First-principles data

An Y–Hf defect pair (YZr–HfZr) in monoclinic zirconium(IV) oxide (charge +1, spin 1, about C1 symmetry, nucleus: O with 3 Zr at 2.09 to 2.40 Å and 1 O at 2.26 Å, 2.68 Å from the atom with the most spin) was studied in DD-PBE0 on HSE06 geometries, where its ¹⁷O Fermi contact term equals -31.2 MHz, its axial component of the ¹⁷O hyperfine tensor, (A∥ − A<sub>iso</sub>)/2 equals -34.2 MHz, its ¹⁷O NQCC equals -7.26 MHz and its spin-up minus spin-down electron count in the atom's Voronoi cell equals 0.523 electrons. An O atom (bonded to 2 In and 1 Ga at 1.86 to 2.19 Å) in amorphous In-Ga-Zn oxide (In:Ga:Zn = 2:1:1) (defect-free, quenched sample 8) was studied in r²SCAN with semicore states (remark: such values missed their lab check; a learned potential made the glass), where its nuclear quadrupole coupling constant C_Q of ¹⁷O equals 3.60 MHz. Within r²SCAN+rVV10, Al<sub>0.75</sub>Sc<sub>0.25</sub>N in the flat-layer P6_3/mmc-type hexagonal structure (planarity imposed), with Mg on 2.08% and Zr on 2.08% of cation sites (zero external stress, random alloy modelled by one Al<sub>34</sub>Sc<sub>12</sub>ZrMgN<sub>48</sub> SQS) is found to have a volume per cation of 21.50 Å3 and a c/a axial ratio of 1.255. Within DFT-r2SCAN, Mn substituting for Si at the (111) twin boundary in MnP-type NiSi (substituting for Si 1.6 Å from the boundary plane, one solute atom per 1.14 nm²) (remark: not checked against measurements) is found to have an E<sub>seg</sub> relative to a substitutional site in bulk NiSi (negative if bound) of 0.29 eV.